DFT results

Crystal & Symmetry & Method & C$_{abs}$/V of a small sphere in water (400–700 nm) [μm²/μm³] & C$_{abs}$/V of a small sphere in water (700–1350 nm) [μm²/μm³] \\
\hline
tetragonal ZrZnIn$_{2}$ & P4/mmm, tetragonal & DFT (r2SCAN) & 10 & 5.7 \\
tetragonal Ba$_{2}$ZnSn$_{7}$ & P-4m2, tetragonal & DFT (r2SCAN) & 12 & 3.2 \\
orthorhombic Ba$_{4}$Pd$_{3}$Ge & Pmm2, orthorhombic & DFT (r2SCAN) & 18 & 7.1 \\
rhombohedral AgSeS & R3m, rhombohedral & DFT (r2SCAN) & 26 & 21 \\
monoclinic Cs$_{3}$PtP$_{2}$ & C2/c, monoclinic & r2SCAN+rVV10 & 10 & 4.7 \\
Y6Bi3SbTe2 & C2/m & r2SCAN+rVV10 & 11 & 9.1 \\
orthorhombic LaY$_{2}$Mg$_{3}$Ir$_{2}$Pd & Amm2, orthorhombic & DFT (r2SCAN) & 16 & 5.1 \\
tetragonal Mg$_{2}$Pd$_{5}$Au & I4/mmm, tetragonal & DFT (r2SCAN) & 19 & 6.2 \\